Computed values

Q: What does DFT-r2SCAN give for RbCdScF6 (No. 216)?
A: The shear elastic modulus is 31 GPa and the Young modulus is 82 GPa.

Task: estimate the r2SCAN+rVV10 result for KMnO2 (No. 59).
Answer: max. atomic moment 3.20 μB, saturation magnetization 0.00 T and min(E_non-FM) − EFM -85 meV per magnetic atom

Q: What does DFT-r2SCAN give for Zr4CoP (No. 97)?
A: The mean atomic volume is 18.5 Å³ per atom.

Task: estimate the r2SCAN+rVV10 result for KPdS2 (No. 12).
Answer: ΔHf -0.80 eV atom⁻¹